Simulation summary

Crystal & Symmetry & System & Theory & Result \\
\hline
ThSb & - & (110) film, ~11 Å thick, outermost Th replaced by La & DFT (PBEsol) & density of electronic states g(E) within roughly 0.2 eV on either side of the Fermi level 0.796 states/eV per atom \\
hexagonal Sc6Sn2Si & P-62m & - & DFT (PBEsol) & density of electronic states g(E) within roughly 0.2 eV on either side of the Fermi level 1.480 states/eV per atom; modulus of rigidity (Hill average) 45.30 GPa; Hill Young's modulus EH 114.4 GPa; elastic tensor component C11 149.4 GPa; elastic tensor component C12 46.92 GPa; elastic tensor component C13 61.17 GPa \\
hexagonal YPt2Sn & P6_3/mmc & - & DFT (PBEsol) & density of electronic states g(E) within roughly 0.2 eV on either side of the Fermi level 0.443 states/eV per atom \\
Fr2WBr6 & - & (111) film, approximately 12 Å thick, indexed in the ordered unit cell, with I on the outermost Br sites & DFT (PBEsol) & density of electronic states g(E) within roughly 0.2 eV on either side of the Fermi level 1.170 states/eV per atom \\